With HSE03, we obtain for SrInGe (C2/m) a theoretical band gap of 0.00 eV.